DFT results

At the r2SCAN level, an O atom (bonded to 2 In and 2 Zn; 3.45 Å from the defect) at interstitial H (charge -1; as H on metal; nearest metals Zn at 1.7 Å, In at 1.8 Å, Zn at 2.6 Å, Zn at 3.1 Å and Ga at 3.2 Å) in amorphous mixed oxide of indium, gallium and zinc in the atomic proportions 5:1:3 (remark: such values missed their lab check; a learned potential made the glass; usually not the lowest form at this charge) shows a quadrupole coupling C_Q of ¹⁷O of 3.19 MHz and a field-gradient asymmetry η of 0.36.
According to LAK on r²SCAN geometries, an O atom (bonded to 3 In; to 3 In and 1 Zn without the defect; 3.86 Å from the defect) at interstitial H (charge -1; as a hydroxyl; nearest metals Zn at 2.2 Å, Zn at 2.3 Å, In at 2.5 Å, In at 2.6 Å and In at 2.7 Å) in a-InGaZnO4 (cooling rate 270 K/ps) (remark: such values missed their lab check; a learned potential made the glass; metals trap two of the electrons, and in HSE06 such forms are almost never as stable as charge +1; includes a lasting rearrangement of the glass) has a quadrupole coupling C_Q of ¹⁷O of 5.23 MHz.
According to HSE06 on r²SCAN geometries, an O atom (bonded to 1 In and 3 Zn; 2.84 Å from the defect) at an O vacancy (charge 0; the missing O was bonded to 1 In and 3 Zn; nearest metals In at 1.5 Å, Zn at 1.8 Å, Zn at 1.9 Å, Zn at 2.6 Å and Zn at 3.0 Å) in amorphous mixed oxide of indium, gallium and zinc in the atomic proportions 5:1:6 (remark: such values missed their lab check; a learned potential made the glass) has a quadrupole coupling C_Q of ¹⁷O of 1.12 MHz.
According to LAK on r²SCAN geometries, an O atom (bonded to 3 In and 1 Zn; 2.28 Å from the defect) at interstitial H (charge +1; as a hydroxyl; nearest metals Zn at 2.5 Å, In at 2.6 Å, In at 2.6 Å, Zn at 2.6 Å and Zn at 2.9 Å) in amorphous In-Zn-O with In:Zn = 1:1 (remark: such values missed their lab check; a learned potential made the glass; includes a lasting rearrangement of the glass) has a quadrupole coupling C_Q of ¹⁷O of -1.84 MHz.
According to HSE06 on r²SCAN geometries, an O atom (bonded to 1 Ga and 3 Zn; 3.94 Å from the defect) at interstitial H (charge +1; as a hydroxyl; nearest metals Zn at 2.3 Å, Zn at 2.4 Å, Zn at 2.5 Å, Zn at 2.8 Å and Zn at 3.2 Å) in amorphous Ga-Zn-O with Ga:Zn = 1:1 (remark: such values missed their lab check; a learned potential made the glass) has a quadrupole coupling C_Q of ¹⁷O of 2.09 MHz.
According to r²SCAN with semicore states, an O atom (bonded to 4 In at 2.13 to 2.52 Å) in am-In2O3 (defect-free, melt-quenched sample 4) (remark: such values missed their lab check; a learned potential made the glass) has a quadrupole coupling C_Q of ¹⁷O of -2.29 MHz.
At the r2SCAN level, an O atom (bonded to 3 In; 3.94 Å from the defect) at an O vacancy (charge 0; the missing O was bonded to 4 In; nearest metals In at 1.7 Å, In at 1.9 Å, In at 2.4 Å, In at 2.7 Å and In at 3.6 Å) in amorphous mixed oxide of indium, gallium and zinc in the atomic proportions 2:1:1 (remark: such values missed their lab check; a learned potential made the glass) shows a quadrupole coupling C_Q of ¹⁷O of -5.21 MHz and a field-gradient asymmetry η of 0.75.
According to LAK on r²SCAN geometries, an O atom (bonded to 3 In and 1 Zn at 2.01 to 2.26 Å) in amorphous mixed oxide of indium, gallium and zinc in the atomic proportions 10:1:1 (defect-free, melt-quenched sample 4) (remark: such values missed their lab check; a learned potential made the glass) has a quadrupole coupling C_Q of ¹⁷O of -2.65 MHz.
According to HSE06 on r²SCAN geometries, an O atom (bonded to 1 In and 2 Ga; 2.45 Å from the defect) at an O vacancy holding one H (charge -1; as H on metal; the missing O was bonded to 2 In and 1 Ga; nearest metals Ga at 1.8 Å, In at 1.8 Å, In at 2.0 Å, Ga at 3.2 Å and Ga at 3.2 Å) in amorphous In-Ga-Zn oxide (In:Ga:Zn = 1:3:2) (remark: such values missed their lab check; a learned potential made the glass; it may ionize in a larger cell; metals trap two of the electrons, and in HSE06 such forms are almost never as stable as charge +1) has a quadrupole coupling C_Q of ¹⁷O of 5.93 MHz.
At the HSE06 on r²SCAN geometries level, an O atom (bonded to 2 Ga and 2 Zn at 1.83 to 2.19 Å) in amorphous Ga-Zn-O with Ga:Zn = 2:1 (defect-free, melt-quenched sample 1) (remark: such values missed their lab check; a learned potential made the glass; the sign means little, as η is near 1) shows a quadrupole coupling C_Q of ¹⁷O of 3.79 MHz.
At the LAK on r²SCAN geometries level, an O atom (bonded to 2 In and 2 Ga; to 2 In and 1 Ga without the defect; 3.21 Å from the defect) at an O vacancy (charge 0; the missing O was bonded to 2 In and 1 Ga; nearest metals Ga at 1.6 Å, In at 1.8 Å, In at 1.9 Å, In at 3.1 Å and Ga at 3.3 Å) in amorphous mixed oxide of indium, gallium and zinc in the atomic proportions 4:2:3 (remark: such values missed their lab check; a learned potential made the glass) shows a quadrupole coupling C_Q of ¹⁷O of 1.71 MHz.
At the r2SCAN level, an O atom (bonded to 4 In at 2.10 to 2.24 Å) in amorphous mixed oxide of indium, gallium and zinc in the atomic proportions 3:1:2 (defect-free, melt-quenched sample 4) (remark: such values missed their lab check; a learned potential made the glass; the sign means little, as η is near 1) shows a quadrupole coupling C_Q of ¹⁷O of -1.63 MHz and a field-gradient asymmetry η of 0.93.
According to r²SCAN with semicore states, an O atom (bonded to 1 In, 2 Ga and 1 Zn at 1.87 to 2.22 Å) in amorphous mixed oxide of indium, gallium and zinc in the atomic proportions 2:2:1 (defect-free, melt-quenched sample 5) (remark: such values missed their lab check; a learned potential made the glass) has a quadrupole coupling C_Q of ¹⁷O of -2.08 MHz.
According to HSE06 on r²SCAN geometries, an O atom (bonded to 3 Ga; 2.38 Å from the defect) at interstitial H (charge -1; as H on metal; nearest metals Ga at 1.5 Å, Ga at 2.9 Å, Ga at 2.9 Å, Ga at 3.0 Å and Ga at 3.0 Å) in am-Ga2O3 (remark: such values missed their lab check; a learned potential made the glass; usually not the lowest form at this charge; includes a lasting rearrangement of the glass) has a quadrupole coupling C_Q of ¹⁷O of 6.59 MHz.
At the HSE06 on r²SCAN geometries level, an O atom (bonded to 4 In; 3.42 Å from the defect) at an O vacancy (charge 0; the missing O was bonded to 3 In; nearest metals In at 1.5 Å, In at 1.9 Å, In at 2.9 Å, In at 3.5 Å and In at 3.7 Å) in amorphous In-Ga-Zn oxide (In:Ga:Zn = 4:1:1) (remark: such values missed their lab check; a learned potential made the glass; the structure isn't a minimum in HSE06) shows a quadrupole coupling C_Q of ¹⁷O of -2.11 MHz.
According to HSE06 on r²SCAN geometries, an O atom (bonded to 4 In at 2.13 to 2.27 Å) in amorphous In-Zn-O with In:Zn = 2:1 (defect-free, melt-quenched sample 1) (remark: such values missed their lab check; a learned potential made the glass; the sign means little, as η is near 1) has a quadrupole coupling C_Q of ¹⁷O of -3.65 MHz.